First-principles data

- MgZrGa6 in P4/mmm, Hg_Ga (site 2 of 2), site fraction 1/24: hybrid DFT (HSE06) energy of substitution 0.40 eV
- Y2MnPt3Si4 in P-4m2, Ni substituting for Mn, 1 in 4: PET-OMat-S (machine-learned potential) energy of substitution -0.56 eV
- Fe5B2Si in I4/mcm, Pt_Si, site fraction 1/4: MACE-MPA-0 (machine-learned potential) energy of substitution 2.40 eV
- Ti2MoAl5 in P4/mmm, Zr_Ti (site 2 of 2), site fraction 1/8: DFT (LDA) (remark: doubtful: it includes the strain energy of another functional's geometry) energy of substitution 0.10 eV
- Au3Ag in Cmmm, Li_Ag, site fraction 1/8: GAM (remark: doubtful: it includes the strain energy of another functional's geometry) energy of substitution -0.36 eV
- BaIn4Ge2 in P42/mnm, Si_Ge, site fraction 1/8: hybrid DFT (HSE06) energy of substitution 0.47 eV
- Ga2Se3 in I41md, Bi substituting for Se (3-fold site), 1 in 24: PBEsol+D3 (remark: doubtful: it includes the strain energy of another functional's geometry) energy of substitution 1.99 eV
- ordered InP0.75Sb0.25 in P1, Se_Sb (site 1 of 2), site fraction 1/4: PBEsol+D3(BJ) (remark: doubtful: it includes the strain energy of another functional's geometry) energy of substitution -0.54 eV
- stannite Cu2CdGeSe4, B_Ge, site fraction 1/8: DFT-PBEsol energy of substitution 0.77 eV
- ScZr4TiSi4 in P4/m, Ga substituting for Si, 1 in 16: DFT-PBEsol energy of substitution 0.82 eV
- L12 Ni3Si, Cd_Ni, site fraction 1/24: SevenNet-0 (machine-learned potential) energy of substitution 1.74 eV
- AuCoS2 in P63/mmc, Rh_Co, site fraction 1/8: mBEEF (remark: doubtful: it includes the strain energy of another functional's geometry) energy of substitution 0.00 eV
- shandite-type Pd3Pb2Se2, Sn_Pb (6-fold site), site fraction 1/8: r2SCAN+SOC energy of substitution 0.07 eV
- cubic Hf3N4 in I-43d, Cu substituting for Hf, 1 in 12: MACE-MPA-0 (machine-learned potential) energy of substitution 6.92 eV
- YPd5Si in P4/mmm, Ni substituting for Pd (12-fold site), 1 in 20: PET-OMat-S (machine-learned potential) energy of substitution 1.02 eV
- Pb4SSe3 in P-1, Te substituting for S, 1 in 4: DFT-PBEsol energy of substitution 0.53 eV
- La6NbO12 in R-3, Sr_La, site fraction 1/12: DFT (r2SCAN) energy of substitution 4.25 eV
- HfTa3C4 in I4/mmm, vanadium atom occupying a tantalum lattice site (site 1 of 2), site fraction 1/12: DFT-PBEsol energy of substitution 0.77 eV
- Tl4ZrS4 in C2/m, Cs substituting for Tl (4-fold site), 1 in 12: vdW-DF3-opt1 (remark: doubtful: it includes the strain energy of another functional's geometry) energy of substitution -1.38 eV
- mullite-type Bi2Al4O9, Ge_Bi, site fraction 1/4: DFT-PBEsol energy of substitution 0.57 eV
- Ag2ZnGeTe4 in I-42m, I_Te, site fraction 1/16: DFT-PBEsol energy of substitution -0.12 eV
- BaSc2S3 in P-3m1, Ta_Sc, site fraction 1/8: DFT (r2SCAN) (remark: doubtful) energy of substitution 3.53 eV
- PdCu5Zn6 in C2/m, In_Zn (next to 6 Cu, 2 Pd and 4 Zn), site fraction 1/18: SevenNet-0 (machine-learned potential) (remark: doubtful: it relaxed to a cell whose proportions differ from the given one's by over 8%) energy of substitution 0.27 eV
- NbWMoS6 in P3m1, Se_S (site 1 of 6), site fraction 1/24: r2SCAN+SOC (remark: doubtful: it includes the strain energy of another functional's geometry) energy of substitution 0.48 eV
- InGaPSb in P3m1, S substituting for P, 1 in 9: optB86b-vdW (remark: doubtful: it includes the strain energy of another functional's geometry) energy of substitution -0.31 eV
- BeZn3Se4 in P-43m, Te_Se, site fraction 1/16: MS-PBEl (remark: doubtful: it includes the strain energy of another functional's geometry) energy of substitution 0.71 eV
- Ta4FeP in P4/mcc, W_Ta, site fraction 1/16: DFT (LDA) (remark: doubtful: it includes the strain energy of another functional's geometry) energy of substitution 0.40 eV
- HfSnS2Te2 in P-3m1, Se_S, site fraction 1/8: PET-MAD-S 1.6 (machine-learned potential) (remark: doubtful: it includes the strain energy of another functional's geometry) energy of substitution 0.10 eV
- Cu3Zn in P63/mmc, Al substituting for Zn, 1 in 6: DFT-PBEsol energy of substitution -0.52 eV
- Y2Sc3AlN6 in C2, Cd substituting for Sc (site 2 of 3), 1 in 9: hybrid DFT (HSE06) (remark: doubtful: it includes the strain energy of another functional's geometry) energy of substitution 6.53 eV
- AgInGa2 in P4/mmm, Au substituting for Ag, 1 in 8: DFT-PBEsol energy of substitution -0.39 eV
- MgY2HfO6 in R3, S_O (site 1 of 2), site fraction 1/24: DFT (r2SCAN) (remark: doubtful: two programs disagree under PBEsol) energy of substitution 4.17 eV